With r2SCAN, we obtain for Ir2TaMg (space group #123) a mean atomic volume of 15.6 Å3/atom. With TM, we obtain for SnGaKS4 (space group #82) (-1.5% biaxial strain in the (001) plane) a mean atomic volume of 26.5 Å3/atom. With rVV10, we obtain for InGa3Te3S (space group P3m1) (+1% biaxial strain in the (0001) plane) an energy difference ΔE with respect to the unstrained lattice of 1.403 meV per atom and a mean in-plane stress (negative in compression) of 0.722 GPa. With PBEsol, we obtain for InPOTeSe2 (space group #1) an enthalpy of formation of -0.55 eV atom⁻¹.